Simulation summary

[r2SCAN+rVV10] MoSeTe on Mo0.5W0.5S2: binding energy per unit area = 17.6 meV/Å², d_int = 3.67 angstrom, interface dipole energy = -0.0966 eV
[r2SCAN+rVV10] SnS on Bi2Se3 (remark: unreliable, as it has next to no gap): binding energy per unit area = 17.6 meV/Å², d_int = 3.22 angstrom, interface dipole energy = -0.243 eV
[r2SCAN+rVV10] LaOCl on SnSe2: binding energy per unit area = 11.0 meV/Å², d_int = 3.38 angstrom, interface dipole energy = -0.0712 eV
[r2SCAN+rVV10] TiNBr/In2Se3-tet bilayer (remark: unreliable, as it has next to no gap): binding energy per unit area = 11.0 meV/Å², d_int = 3.50 angstrom, interface dipole energy = 0.280 eV
[r2SCAN+rVV10] WSi2N4/PbI2 bilayer: binding energy per unit area = 13.2 meV/Å², d_int = 3.52 angstrom, interface dipole energy = -0.0556 eV
[r2SCAN+rVV10] LaOI on PbFI: binding energy per unit area = 9.49 meV/Å², d_int = 3.85 angstrom, interface dipole energy = 6.42e-05 eV
[r2SCAN+rVV10] SnS2 on WTeSe: binding energy per unit area = 14.9 meV/Å², d_int = 3.47 angstrom, interface dipole energy = 0.0214 eV
[r2SCAN+rVV10] MgAl2Se4/MoSSe bilayer: binding energy per unit area = 14.2 meV/Å², d_int = 3.57 angstrom, interface dipole energy = -0.0934 eV
[r2SCAN+rVV10] BiTeCl/WSTe bilayer (remark: unreliable, as it has next to no gap): binding energy per unit area = 13.8 meV/Å², d_int = 3.55 angstrom, interface dipole energy = 0.748 eV
[r2SCAN+rVV10] BiTeCl/PtTeS bilayer: binding energy per unit area = 11.2 meV/Å², d_int = 3.20 angstrom, interface dipole energy = -0.0717 eV
[r2SCAN+rVV10] WTeS on Mo0.5W0.5S2: binding energy per unit area = 18.0 meV/Å², d_int = 3.36 angstrom, interface dipole energy = 0.0259 eV
[r2SCAN+rVV10] TeO2/In2Se3-oct bilayer: binding energy per unit area = 13.5 meV/Å², d_int = 3.15 angstrom, interface dipole energy = -0.0461 eV
[r2SCAN+rVV10] PtSeS on MoTe2: binding energy per unit area = 16.3 meV/Å², d_int = 3.56 angstrom, interface dipole energy = 0.261 eV
[r2SCAN+rVV10] CdBr2/HfSe3 bilayer: binding energy per unit area = 12.3 meV/Å², d_int = 3.55 angstrom, interface dipole energy = -0.0212 eV
[r2SCAN+rVV10] SnSb2Te4 on HfS2 (remark: unreliable, as it has next to no gap): binding energy per unit area = 14.2 meV/Å², d_int = 3.47 angstrom, interface dipole energy = -0.232 eV
[r2SCAN+rVV10] PbO/BiOI bilayer: binding energy per unit area = 10.0 meV/Å², d_int = 3.84 angstrom, interface dipole energy = -0.0403 eV
[r2SCAN+rVV10] PtSSe/HgI2 bilayer: binding energy per unit area = 10.5 meV/Å², d_int = 3.58 angstrom, interface dipole energy = 0.0130 eV
[r2SCAN+rVV10] ZrSSe/PtSeTe bilayer (remark: unreliable, as it has next to no gap): binding energy per unit area = 14.7 meV/Å², d_int = 3.61 angstrom, interface dipole energy = 0.332 eV
[r2SCAN+rVV10] PtTeSe on PbI2: binding energy per unit area = 11.1 meV/Å², d_int = 3.54 angstrom, interface dipole energy = 0.153 eV
[r2SCAN+rVV10] Mo0.25W0.75Te2 on GaSe: binding energy per unit area = 14.5 meV/Å², d_int = 3.78 angstrom, interface dipole energy = -0.0303 eV
[r2SCAN+rVV10] GeI2/PtTe2 bilayer: binding energy per unit area = 12.1 meV/Å², d_int = 3.80 angstrom, interface dipole energy = -0.0865 eV
[r2SCAN+rVV10] HgI2/PtSTe bilayer: binding energy per unit area = 10.5 meV/Å², d_int = 3.77 angstrom, interface dipole energy = 0.106 eV
[r2SCAN+rVV10] SnSe/GaS bilayer: binding energy per unit area = 16.6 meV/Å², d_int = 3.37 angstrom, interface dipole energy = 0.0574 eV
[r2SCAN+rVV10] WSe2/MoS2 bilayer: binding energy per unit area = 17.7 meV/Å², d_int = 3.48 angstrom, interface dipole energy = -0.0453 eV